Simulation summary

The (100) face of Ag1 Co2 Cu4 (C2/m) (15.8 Å thin film) was studied in GGA-PBE, where its surface energy equals 1.70 J/m2.
Within TPSS, the (110) face of ordered PbTe0.5S0.5 (P4/mmm) (12.6 Å thin film) (remark: doubtful: it includes the strain energy of another functional's geometry) is found to have a surface energy of 0.06 J/m2.